Compound  Symmetry  System  Functional  Result
AuBiS$_2$  R$\bar{3}$m, no. 166  +1.5% biaxial strain in the (0001) plane, other dimensions held  PBEsol  elastic strain energy 3.321 meV atom⁻¹; half-trace of the in-plane stress tensor (compression negative) 1.226 GPa
SrNi2Si2N  I4/mmm  +3% uniaxial strain along [100], other dimensions held  MACE-MPA-0 (machine-learned potential)  elastic strain energy 5.843 meV atom⁻¹; σ$_{uniaxial}$ (tensile > 0) 4.195 GPa